First-principles data

Crystal & System & Theory & Remark & Stable charge q for E$_V$ ≤ E$_F$ ≤ E$_C$ of Si [e] \\
\hline
an O vacancy near the interface of SiO2 on Si(001) under 1.5% biaxial compression & 2.7 Å into the amorphous SiO2 from interface 1, at a site bonded to 2 Si & TASK & one site in one model; shallow levels aren't counted & 0.00 \\